HfZrS$_2$Se$_2$, atomically thin sheet, +2% biaxial strain in its plane by DFT-PBEsol -> calculated E$_g$ (direct) 0.858 eV